Simulation summary

r2SCAN meta-GGA predicts that an O atom (of a hydroxyl; neighbours Ga at 1.96 Å (which has 6 O), Zn at 2.07 Å (4 O); H at 0.970 Å; 0.97 Å from the defect) at interstitial H (charge -1; as a hydroxyl; nearest metals Ga at 2.4 Å, Ga at 2.6 Å, Zn at 2.6 Å, Zn at 2.8 Å and Zn at 3.0 Å) in amorphous oxide of Ga and Zn in the atomic ratio 1:2 (remark: not checked against measurements; a learned potential made the glass; metals trap two of the electrons, and in HSE06 such forms are almost never as stable as charge +1; without the cell's charged background, about 0.2 eV higher per unit of positive charge; with the core hole its sign may differ) has an initial-state O 1s binding energy relative to the average for oxygen in the defect-free film of 0.53 eV and a defect-induced initial-state shift in the O 1s binding energy of the same atom of 0.69 eV.
r2SCAN meta-GGA predicts that an O atom (bonded to 1 In, 1 Ga and 1 Zn; 3.31 Å from the defect) at an O vacancy holding one H (charge -1; as H on metal; the missing O was bonded to 1 In, 1 Ga and 1 Zn; nearest metals Zn at 1.7 Å, In at 1.9 Å, Ga at 2.3 Å, Ga at 2.6 Å and Ga at 3.1 Å) in InGaZnO4 in the amorphous phase (remark: not checked against measurements; a learned potential made the glass; it may ionize in a larger cell; metals trap two of the electrons, and in HSE06 such forms are almost never as stable as charge +1; without the cell's charged background, about 0.2 eV higher per unit of positive charge; with the core hole its sign may differ) has an initial-state O 1s binding energy relative to the average for oxygen in the defect-free film of -0.43 eV and a defect-induced initial-state shift in the O 1s binding energy of the same atom of -0.10 eV.
r2SCAN meta-GGA gives an O atom (bonded to 4 In; to 3 In and 1 Ga without the defect; 3.94 Å from the defect) at interstitial H (charge -1; as a hydroxyl; nearest metals In at 2.5 Å, Ga at 2.7 Å, In at 2.8 Å, In at 2.8 Å and Ga at 2.9 Å) in amorphous oxide of In and Ga in the atomic ratio 2:1 (remark: not checked against measurements; a learned potential made the glass; it may ionize in a larger cell; metals trap two of the electrons, and in HSE06 such forms are almost never as stable as charge +1; includes a lasting rearrangement of the glass; without the cell's charged background, about 0.2 eV higher per unit of positive charge; with the core hole its sign may differ) an initial-state O 1s binding energy relative to the average for oxygen in the defect-free film of -0.51 eV and a defect-induced initial-state shift in the O 1s binding energy of the same atom of -0.11 eV.
r2SCAN meta-GGA predicts that an O atom (bonded to 1 Ga and 3 Zn; 3.93 Å from the defect) at interstitial H (charge -1; as H on metal; nearest metals Zn at 1.7 Å, Zn at 1.8 Å, Ga at 3.1 Å, Zn at 3.1 Å and Ga at 3.2 Å) in amorphous In-Ga-Zn oxide (In:Ga:Zn = 3:2:1) (remark: not checked against measurements; a learned potential made the glass; usually not the lowest form at this charge; without the cell's charged background, about 0.2 eV higher per unit of positive charge; with the core hole its sign may differ) has an initial-state O 1s binding energy relative to the average for oxygen in the defect-free film of -0.14 eV and a defect-induced initial-state shift in the O 1s binding energy of the same atom of -0.13 eV.
r2SCAN meta-GGA gives an O atom (bonded to 3 In and 1 Zn; 3.47 Å from the defect) at interstitial H (charge +1; as a hydroxyl; nearest metals Ga at 2.4 Å, Zn at 2.4 Å, Zn at 2.7 Å, In at 3.0 Å and In at 3.2 Å) in a-In–Ga–Zn–O with cation ratio In:Ga:Zn = 3:1:1 (remark: not checked against measurements; a learned potential made the glass; without the cell's charged background, about 0.2 eV higher per unit of positive charge; with the core hole its sign may differ) an initial-state O 1s binding energy relative to the average for oxygen in the defect-free film of -0.44 eV and a defect-induced initial-state shift in the O 1s binding energy of the same atom of 0.15 eV.
r2SCAN meta-GGA gives an O atom (bonded to 2 In and 2 Zn; 3.66 Å from the defect) at interstitial H (charge +1; as a hydroxyl; nearest metals Zn at 2.3 Å, Zn at 2.4 Å, Zn at 2.8 Å, Zn at 2.8 Å and Zn at 2.8 Å) in amorphous oxide of In and Zn in the atomic ratio 1:5 (remark: not checked against measurements; a learned potential made the glass; without the cell's charged background, about 0.2 eV higher per unit of positive charge; with the core hole its sign may differ) an initial-state O 1s binding energy relative to the average for oxygen in the defect-free film of -0.21 eV and a defect-induced initial-state shift in the O 1s binding energy of the same atom of 0.02 eV.
r2SCAN meta-GGA gives an O atom (bonded to 2 In and 2 Zn; 3.66 Å from the defect) at interstitial H (charge -1; as H on metal; nearest metals Zn at 1.7 Å, In at 2.1 Å, In at 2.2 Å, In at 3.0 Å and In at 3.0 Å) in amorphous oxide of In and Zn in the atomic ratio 2:1 (remark: not checked against measurements; a learned potential made the glass; usually not the lowest form at this charge; without the cell's charged background, about 0.2 eV higher per unit of positive charge; with the core hole its sign may differ) an initial-state O 1s binding energy relative to the average for oxygen in the defect-free film of -0.25 eV and a defect-induced initial-state shift in the O 1s binding energy of the same atom of -0.10 eV.